- diffusion of F_i along the (131) twin interface in TiSi2 (Strukturbericht C54), with a the shortest axis and c the longest: PBEsol (remark: not checked against measurements; some host atoms leave their sites in the lowest form) energy change on moving the defect from bulk TiSi2 to the boundary (negative if energetically favourable) -1.04 eV
- diffusion of the pair of substitutional Sb and a vacancy on Si sites along the coincidence interface of C54 TiSi2(001) with Si-terminated 3C-SiC(111), matched at 3:7 surface cells, rotated by 10.7°, SiC strained by 1.6% and 1%, with a the shortest axis and c the longest: PBEsol (remark: the same calculation in r2SCAN missed its lab check; an idealized interface) energy change on moving the defect from bulk TiSi2 to the boundary (negative if energetically favourable) -2.03 eV